Simulation summary

At the HSE level, CsKScInO4 (P-1, triclinic) shows an energy of mixing from K2ScInO4 and Cs2ScInO4 in the P2/m structure of 19.12 meV/atom.